{"formula": "ZrIrPdAl", "sg": "F-43m", "case": "(110) surface, 9.0 Å film", "xc": "r2SCAN", "workfunction [eV]": 4.1}
{"formula": "TaNbInC", "sg": "P-6m2", "case": "(11-20) surface, 4.7 Å film", "xc": "SG4", "workfunction [eV]": 3.7}
{"formula": "ZrTi4Ir(010) surface", "sg": "C2/m, #12", "case": "9.0 Å film", "xc": "r2SCAN+SOC", "workfunction [eV]": 4.2}
{"formula": "Mg4IrRhGe2(11-20) surface", "sg": "P-6m2, #187", "case": "6.4 Å film", "xc": "PBEsol", "workfunction [eV]": 4.1}
{"formula": "Nb4Mo3Ru2(10-10) surface", "sg": "P-3m1, #164", "case": "7.7 Å film", "xc": "PBEsol", "workfunction [eV]": 4.0}
{"formula": "ZrTaSi", "case": "(001)-oriented film, about 7 Å thick (on the ordered crystal's own axes), with Ti for the outermost Zr", "xc": "r2SCAN", "workfunction [eV]": 3.8}
{"formula": "rammelsbergite (NiAs2)", "case": "(100) slab, 7.1 Å film", "xc": "r2SCAN", "workfunction [eV]": 4.9}
{"formula": "ZrV2Ru3", "sg": "P4/mmm", "case": "(110) surface, 6.3 Å film", "xc": "PBEsol", "workfunction [eV]": 4.5}